First-principles data

Calculations on the reaction Mo((CH3)3CN)(NH3)* → Mo((CH3)3CNH)(NH2)* on Mo/N-terminated β-Mo2N(001) with harmonic transition-state theory on RPBE//rev-vdW-DF2 yield a log10 of the rate constant of the forward reaction in s⁻¹ at 200 °C of 0.4, a log10 of the rate constant of the forward reaction in s⁻¹ at 300 °C of 2.5 and a log10 of the rate constant of the forward reaction in s⁻¹ at 400 °C of 4.0.

Calculations on the dissociation step *CCHCHCCCHC → *CHCHCCCHC + *C on the (211) facet of Ir with harmonic transition-state theory on rev-vdW-DF2 (remark: this method missed its lab check on barriers) yield a log10 of the rate constant of the forward reaction in s⁻¹ at 200 °C of 1.8, a log10 of the rate constant of the forward reaction in s⁻¹ at 300 °C of 3.8, a log10 of the rate constant of the forward reaction in s⁻¹ at 400 °C of 5.1 and a 300 °C reverse rate constant per site at unit coverages, log10(k/s⁻¹) of 0.1.

Calculations on the elementary step cyclo-CH(SiI2)CHCHCHCH* → (Cp)* + SiI2* on the Si termination of PtSi(011) (cell axes b < a < c) with harmonic transition-state theory on optB88-vdW//rev-vdW-DF2 (remark: the same calculation in rev-vdW-DF2 missed its lab check on barriers) yield a log10 of the rate constant of the forward reaction in s⁻¹ at 200 °C of 1.2, a log10 of the rate constant of the forward reaction in s⁻¹ at 300 °C of 3.4, a log10 of the rate constant of the forward reaction in s⁻¹ at 400 °C of 4.9 and a 300 °C reverse rate constant per site at unit coverages, log10(k/s⁻¹) of 7.6.

Calculations on CH3C(C)C* → CH2C(C)C* + H* on Ru(10-15) with harmonic transition-state theory on rev-vdW-DF2 (remark: this method missed its lab check on barriers) yield a log10 of the rate constant of the forward reaction in s⁻¹ at 200 °C of 8.3, a log10 of the rate constant of the forward reaction in s⁻¹ at 300 °C of 9.0, a log10 of the rate constant of the forward reaction in s⁻¹ at 400 °C of 9.6 and a 300 °C reverse rate constant per site at unit coverages, log10(k/s⁻¹) of 6.8.